Compound	Symmetry	Theory	Density [g/cm³]	Energy above competing phases [meV/atom]	Cohesive energy [eV/atom]	States at Fermi level [per eV per atom]
MoTc2Si	Fm-3m	DFT-PBE	9.40	23	6.43	0.53